DFT results

Q: What does HSE06 on r2SCAN geometries give for an O atom (bonded to 1 In, 1 Ga and 1 Zn; 2.97 Å from the defect) at interstitial H (charge -1; as a hydroxyl; nearest metals Zn at 2.5 Å, Zn at 2.5 Å, Ga at 2.7 Å, In at 2.9 Å and Ga at 3.0 Å) in amorphous InGaZnO4 (remark: such values missed their lab check; a learned potential made the glass; it may ionize in a larger cell; metals trap two of the electrons, and in HSE06 such forms are almost never as stable as charge +1)?
A: The quadrupole coupling C_Q of ¹⁷O is 5.31 MHz.